- NiAs-type titanium monoarsenide (10-12) surface: r2SCAN surface energy γ 1.43 J m⁻²
- As1 Ba2 Cl1 O4 (Pbcm, No. 57): r2SCAN average volume per atom 20.6 Å3/atom
- Sb2TeSe3 (P1), (102) surface: r2SCAN+rVV10 surface energy γ 0.19 J m⁻²
- pyrite-type GeN2 (Pa-3, No. 205): r2SCAN ΔEf 0.20 eV/atom